DFT results

Crystal, Symmetry, System, Functional, "Bond distance r_Li–F (bond with the largest elongation, shear strain 0%) [Å]", "Bond distance r_Li–F (bond with the largest elongation, shear strain 1.4%) [Å]", "Bond distance r_Li–F (bond with the largest elongation, shear strain 3.5%) [Å]", "Bond distance r_Li–F (bond with the largest elongation, shear strain 7%) [Å]", "Bond distance r_Li–F (bond with the largest elongation, shear strain 10.5%) [Å]"
cubic lithium fluoride (LiF), Fm-3m, "sheared along [1-10] on (110), cell otherwise free to relax", r²SCAN, 1.995, 2.009, 2.032, 2.074, 2.121